Computed values

When a single silver adatom on platinum (111) subjected to 1.5% in-plane biaxial compression is calculated with RPBE (remark: the same calculation in r2SCAN+rVV10 missed its lab check on metal adatoms), the adsorption energy relative to the free atom (negative = bound) is -2.057 eV.